DFT results

1. monoclinic Ge1 Ni1 Si1 Zr2 (C2/m): r²SCAN interband ε2 (3 eV) 16, interband ε2 (5 eV) 11
2. tetragonal As4 Pd3 Sr2 Zn1 (P-4m2): r²SCAN interband ε2 (3 eV) 9.1, interband ε2 (5 eV) 8.5
3. Y5PTe4 (I4/mmm): r²SCAN+rVV10 interband ε2 (3 eV) 4.7, interband ε2 (5 eV) 9.1
4. rhombohedral dimolybdenum nitride (R-3m): r²SCAN interband ε2 (3 eV) 30, interband ε2 (5 eV) 14